## cadmium ferrite (space group #141), point defect V(Cd)⁰, supercell of 28 atoms
r²SCAN results
mean outward shift of the defect site's first shell of neighbours: 0.047 Å
largest shift of a host atom: 0.067 Å

## MnMo₄B₂Si (space group #69), point defect B(Si)⁰, supercell of 32 atoms
PBEsol results
remark: not the ground state
mean outward shift of the defect site's first shell of neighbours: -0.062 Å
largest shift of a host atom: 0.093 Å

## Ti3Cu4Ge2 (space group P31m), neutral Cu-on-Ti antisite, 27-atom cell
r²SCAN results
mean outward shift of the defect site's first shell of neighbours: -0.012 Å
largest shift of a host atom: 0.246 Å

## TaRuNi4 (space group F-43m), neutral Ru-on-Ta antisite, 24-atom cell
r²SCAN results
mean outward shift of the defect site's first shell of neighbours: -0.016 Å
largest shift of a host atom: 0.053 Å

## Ag₄Pd₂Ba (space group #139), point defect V(Pd)⁰, supercell of 28 atoms
r²SCAN results
mean outward shift of the defect site's first shell of neighbours: 0.053 Å
largest shift of a host atom: 0.098 Å

## VMoPt4Si6 (space group Pm), neutral Si vacancy (site 4 of 6), 24-atom cell
r²SCAN results
mean outward shift of the defect site's first shell of neighbours: -0.012 Å
largest shift of a host atom: 0.174 Å

## Cd₆SSe₅ (space group #65), point defect V(Cd)⁰ (site 4 of 4), supercell of 24 atoms
r²SCAN results
mean outward shift of the defect site's first shell of neighbours: 0.110 Å
largest shift of a host atom: 0.187 Å

## Bi₅S₈ (space group #216), point defect V(S)⁰ (4-fold site), supercell of 26 atoms
r²SCAN results
mean outward shift of the defect site's first shell of neighbours: -0.062 Å
largest shift of a host atom: 0.295 Å

## Nb₂TiMgO₈ (space group #5), point defect V(O)⁰ (site 4 of 4), supercell of 24 atoms
r²SCAN results
mean outward shift of the defect site's first shell of neighbours: 0.137 Å
largest shift of a host atom: 0.359 Å

## CaMg6La (space group P-6m2), neutral Ca vacancy, 48-atom cell
r²SCAN results
mean outward shift of the defect site's first shell of neighbours: -0.197 Å
largest shift of a host atom: 0.620 Å

## Al₃PtY₃Ge₂ (space group #189), point defect V(Ge)⁰, supercell of 27 atoms
r²SCAN results
mean outward shift of the defect site's first shell of neighbours: -0.048 Å
largest shift of a host atom: 0.098 Å

## Al₂NP (space group #156), point defect V(N)⁰ (site 2 of 2), supercell of 32 atoms
r²SCAN results
mean outward shift of the defect site's first shell of neighbours: -0.008 Å
largest shift of a host atom: 0.378 Å

## Zn₃NiPt₂La₃ (space group #189), point defect Pt(Zn)⁰, supercell of 27 atoms
r²SCAN results
mean outward shift of the defect site's first shell of neighbours: 0.093 Å
largest shift of a host atom: 0.144 Å

## Zn₂CdS₃ (space group #44), point defect V(S)⁰ (next to 1 Cd and 3 Zn), supercell of 30 atoms
r²SCAN results
mean outward shift of the defect site's first shell of neighbours: -0.196 Å
largest shift of a host atom: 0.882 Å

## Zn₆Mg₂S₇Se (space group #8), point defect V(S)⁰ (site 4 of 7), supercell of 32 atoms
r²SCAN results
mean outward shift of the defect site's first shell of neighbours: -0.175 Å
largest shift of a host atom: 0.643 Å

## Al₅Cu₄Ru (space group #8), point defect Cu(Al)⁰ (next to 5 Cu and 1 Ru), supercell of 30 atoms
r²SCAN results
mean outward shift of the defect site's first shell of neighbours: 0.008 Å
largest shift of a host atom: 0.127 Å

## potassium metaborate (space group #167), point defect V(B)⁰, supercell of 48 atoms
HSE06 results
mean outward shift of the defect site's first shell of neighbours: -0.291 Å
largest shift of a host atom: 1.275 Å

## Ge₄Si₃C₃ (space group #8), point defect V(Ge)⁰ (next to 1 Ge and 3 Si), supercell of 30 atoms
r²SCAN results
remark: doubtful: the cell's symmetry or starting geometry may have kept it from a lower structure
mean outward shift of the defect site's first shell of neighbours: -0.461 Å
largest shift of a host atom: 1.000 Å

## AlCu₂Ag₃ (space group #156), point defect Al(Cu)⁰ (site 2 of 2), supercell of 24 atoms
r²SCAN results
mean outward shift of the defect site's first shell of neighbours: 0.014 Å
largest shift of a host atom: 0.050 Å

## MgRh4ZnGa2 (space group P4/mmm), neutral Rh-on-Zn antisite, 32-atom cell
r²SCAN results
mean outward shift of the defect site's first shell of neighbours: 0.018 Å
largest shift of a host atom: 0.025 Å

## Sc₅Si₂Bi (space group #69), point defect Sc(Bi)⁰, supercell of 32 atoms
r²SCAN results
mean outward shift of the defect site's first shell of neighbours: -0.016 Å
largest shift of a host atom: 0.092 Å

## Bi₂CdMgCs₂ (space group #115), point defect V(Cs)⁰, supercell of 24 atoms
r²SCAN results
mean outward shift of the defect site's first shell of neighbours: -0.060 Å
largest shift of a host atom: 0.135 Å

## ZnCuIrSr (space group #160), point defect Ir(Zn)⁰, supercell of 32 atoms
r²SCAN results
mean outward shift of the defect site's first shell of neighbours: 0.020 Å
largest shift of a host atom: 0.066 Å

## AgSn2TeSe3 (space group R-3m), neutral Se-on-Ag antisite, 28-atom cell
r²SCAN results
mean outward shift of the defect site's first shell of neighbours: -0.124 Å
largest shift of a host atom: 0.228 Å